DFT results

## Ge2Bi2Te5 (space group Cm, #8)
RPBE results
remark: doubtful: the gap is so narrow that the bands may be inverted
harmonic mean of the directional hole effective masses: 0.349 m_e